Mg2LaZn2, thin film exposing the (100) face, film thickness ~9 Å, plane indexed on the ordered lattice, Sc replacing the outermost La atoms
functional: LDA+SOC
WF: 3.8 eV

AuAg4In(100) slab (Cmmm, orthorhombic), film 6.1 angstroms in thickness
functional: BEEF-vdW
WF: 4.5 eV

Ca4Zn3In(100) slab (I4/mmm, tetragonal), film 13.0 angstroms in thickness
functional: r2SCAN meta-GGA
WF: 3.2 eV

Ge2SbSe3 (P21/m, monoclinic), 2D sheet, thickness of 2 layers
functional: r²SCAN+SOC
WF: 5.1 eV

ScAuIn(10-10) slab (P63/mmc, hexagonal), film 16.5 angstroms in thickness
functional: r2SCAN meta-GGA
WF: 3.1 eV

Ba2Al(10-10) slab (P-62m, hexagonal), film 22.7 angstroms in thickness
functional: HSE03
WF: 2.0 eV

MgLaZn(10-10) slab (P-62m, hexagonal), film 12.7 angstroms in thickness
functional: HSE06 hybrid DFT
WF: 2.7 eV

Ti2WAl (P4/mmm), (110) surface, 4.6 Å film
functional: r²SCAN+rVV10
WF: 4.5 eV

ScPd(110) slab (Cmcm, orthorhombic), film 9.4 angstroms in thickness
functional: HSE06 hybrid DFT
WF: 2.7 eV

HfNb2Se6 (C2/m, monoclinic), 2D sheet, 1-layer slab
functional: SG4
WF: 5.0 eV

Mg3TiNi4(110) slab (P4/mmm, tetragonal), film 6.3 angstroms in thickness
functional: DFT (PBEsol)
WF: 4.1 eV

Rh4Pt5, thin film exposing the (110) face, film thickness ~12 Å, {100}-oriented with respect to the parent cubic axes, Ni in place of the outermost Pt
functional: HSE06 hybrid DFT
remark: doubtful
WF: 4.4 eV

TiNb3Ga2(100) slab (Cmmm, orthorhombic), film 10.7 angstroms in thickness
functional: r2SCAN meta-GGA
WF: 4.0 eV

Sr2In3Bi2 (C2/m), (110) surface, 4.7 Å film
functional: N12
WF: 2.8 eV

NbS2 (R-3m), sheet, 1 layer
functional: r²SCAN+rVV10
WF: 5.4 eV

Sc4FeBi(001) slab (C2/c, monoclinic), film 5.2 angstroms in thickness
functional: DFT (PBEsol)
WF: 3.2 eV

CaAu4Ag2(101) slab (I4/mmm, tetragonal), film 8.5 angstroms in thickness
functional: DFT-LDA
WF: 5.0 eV

CaIrFeGe2 (I-4m2), (100) surface, 4.1 Å film
functional: HSE06 hybrid DFT
remark: doubtful
WF: 3.8 eV

Sr3Au4Al2 (C2/m), (010) surface, 6.9 Å film
functional: HISS
WF: 3.0 eV

Hf5ZrRu6(010) slab (Cmmm, orthorhombic), film 20.5 angstroms in thickness
functional: GAM
WF: 4.1 eV

U2CrN3(010) slab (Immm, orthorhombic), film 7.4 angstroms in thickness
functional: DFT (PBEsol)
remark: doubtful
WF: 2.8 eV

Rh (rhodium metal), (001)-oriented surface, film 17.0 angstroms in thickness
functional: DFT (PBEsol)
WF: 5.2 eV
experimental value: Rh (Fm-3m): work function 4.6 eV (photoelectric)

NaFe2Sb2(100) slab (I4/mmm, tetragonal), film 6.9 angstroms in thickness
functional: DFT (PBEsol)
WF: 3.8 eV

In5Sn6(110) slab (C2/m, monoclinic), film 10.8 angstroms in thickness
functional: SOGGA
remark: doubtful: the cells may differ in a second way, such as a distortion that only some of them made, so their differences needn't come from the stated change
WF: 4.0 eV

YB2C(100) slab (Pbam, orthorhombic), film 6.7 angstroms in thickness
functional: r2SCAN meta-GGA
WF: 3.1 eV

TiRuSi(100) slab (Pnma, orthorhombic), film 6.0 angstroms in thickness
functional: MS0
WF: 4.3 eV

NiGe (nickel germanide), thin film exposing the (10-10) face, ca. 10 Å thick, outermost nickel exchanged for cobalt
functional: DFT (PBEsol)
WF: 4.7 eV

TiAu, thin film exposing the (100) face, roughly 14 angstroms thick
functional: SOGGA
WF: 4.5 eV

TiIr2Ga(100) slab (I4/mmm, tetragonal), film 8.1 angstroms in thickness
functional: DFT (PBEsol)
WF: 4.6 eV

Nb2Ni2GeSi (Pmc21), (010) surface, 21.3 Å film
functional: HSE06 hybrid DFT
WF: 4.1 eV

ordered Hf0.8Ti0.2N(110) slab (I4/m, tetragonal), film 14.9 angstroms in thickness
functional: r²SCAN+D3(BJ)
WF: 2.8 eV

FeCo5 (P4/mmm), (110) surface, 10.4 Å film
functional: HSE06 hybrid DFT
remark: doubtful: the run may have ended in a false, metastable or unconverged electronic or spin state
WF: 4.2 eV